Computed values

formula & space group & system & theory & remark & result \\
\hline
hafnium molybdenum gallium carbide HfMo3Ga2C2 & P3m1, trigonal & - & M11-L & - & D(E) averaged from about 0.2 eV below to about 0.2 eV above EF 0.452 states/eV per atom \\
strontium hafnium oxide SrHfO3 & Cmcm, orthorhombic & (010) plane strained biaxially by +1.5% & r²SCAN & - & longest Hf–X distance (X = first-shell neighbor) 2.107 Å; strain perpendicular to the (010) plane -1.040 % \\
PbSi3CGe3 & Pmm2 & - & GFN1-xTB (tight binding) & - & V/N 21.4 Å³ per atom \\
ZnAg6Al & P-6m2 & - & PBEsol & without LO-TO splitting & maximum zone-center phonon frequency (no LO-TO splitting) 218 cm⁻¹ \\